Computed values

## LaBiO2Se [P2_1/m], (010)-oriented surface, 4.1 Å film
r²SCAN results
valence band maximum below the vacuum level: 4.85 eV

## ZrSn4S7Se3 [P3m1], P_Se (site 1 of 3), 1 in 9
DD-r²SCANH results
theoretical energy gap between occupied and unoccupied states: 0.000 eV

## hafnium zirconium titanium nitride (Hf2ZrTiN4) [P3m1], (11-20)-oriented surface, 7.7 Å film
PET-OMAD-S (machine-learned potential) results
specific surface energy: 2.54 J/m²

## intermetallic TaMo3 [C2/m]
r²SCAN results
minimum interatomic distance: 2.719 angstrom